Calculated properties

Calculations on one NO molecule in glassy SiO₂ (at one cell's bottleneck, in a ring of 7 Si and 7 O atoms, centred 2.07 Å from the nearest atom of the undisturbed glass, closest contact N to O 2.58 Å) with r²SCAN+rVV10 (remark: not checked against measurements; a learned potential made the glass; the search can miss sites where the gas takes an electron or reacts) yield a permeation activation energy E_P (maximum along the most favorable pathway through the glass, measured from the free gas) of 0.50 eV, a diffusion activation energy E_D (maximum along the most favourable pathway through the glass, measured from the most stable site) of 0.86 eV and a zero-point vibrational energy correction to the permeation barrier height of 0.04 eV.
With PBE0-D3(BJ) on r²SCAN+rVV10 geometries, we obtain for one He atom in low-k organosilicate glass (SiCOH) with a 1:1 CH3:Si ratio (Si₂₂C₂₂O₃₃H₆₆ supercell) (at one cell's bottleneck, centred 1.33 Å from the nearest atom of the undisturbed glass, closest contact He to H 2.20 Å) (remark: not checked against measurements; the glass is a bond-switching model) a permeation activation energy E_P (maximum along the most favorable pathway through the glass, measured from the free gas) of 0.19 eV and a diffusion activation energy E_D (maximum along the most favourable pathway through the glass, measured from the most stable site) of 0.23 eV.
Calculations on one Xe atom in porous organosilicate glass (SiCOH) with two methyl groups to three Si (modelled as Si27C18O45H54) with r²SCAN on r²SCAN+rVV10 geometries (remark: not checked against measurements; the glass is a bond-switching model; in some cells the gas only turns or shifts at the saddle, or one of the path's saddles is unconfirmed, so the barrier may be too low, or the top is approximate, as no saddle converged) yield a median permeation barrier over 5 cells (highest point on the lowest-barrier path through the glass, relative to the free gas) of 0.10 eV and a median E_a for diffusion (highest transition state on the easiest route through the glass vs. the most stable site, n = 5 cells) of 0.20 eV.
Calculations on one Ne atom in amorphous SiO₂ network averaging 1/6 OH group per Si atom (model stoichiometry Si₃₆O₇₅H₆) (at one cell's bottleneck, in a ring of 7 Si and 7 O atoms, centred 2.01 Å from the nearest atom of the undisturbed glass, closest contact Ne to H 2.16 Å) with PBE0-D3(BJ) on r²SCAN+rVV10 geometries (remark: not checked against measurements; the glass is a bond-switching model) yield a permeation activation energy E_P (maximum along the most favorable pathway through the glass, measured from the free gas) of 0.67 eV and a diffusion activation energy E_D (maximum along the most favourable pathway through the glass, measured from the most stable site) of 0.74 eV.
With PBE0-D3(BJ) on r²SCAN+rVV10 geometries, we obtain for one triplet O2 molecule in OSG (SiCOH) with one methyl group per three Si atoms (modeled as Si₃₀C₁₀O₅₅H₃₀) (remark: not checked against measurements; the glass is a bond-switching model; the search can miss sites where the gas takes an electron or reacts; in some cells what the saddle joins is unconfirmed, or the top is approximate, as no saddle converged) a median permeation barrier over 5 cells (highest point on the lowest-barrier path through the glass, relative to the free gas) of 0.43 eV and a median E_a for diffusion (highest transition state on the easiest route through the glass vs. the most stable site, n = 5 cells) of 0.62 eV.
With r²SCAN+rVV10, we obtain for one NH3 molecule in amorphous SiOCN with 11% H (modelled as Si40O40N18C10H14) (at one cell's bottleneck, in a ring of 8 Si, 1 C, 2 N and 5 O atoms, centred 2.03 Å from the nearest atom of the undisturbed glass, closest contact H to H 2.07 Å) (remark: not checked against measurements; the glass is a bond-switching model) a permeation activation energy E_P (maximum along the most favorable pathway through the glass, measured from the free gas) of 0.15 eV, a diffusion activation energy E_D (maximum along the most favourable pathway through the glass, measured from the most stable site) of 0.90 eV and a zero-point vibrational energy correction to the permeation barrier height of 0.10 eV.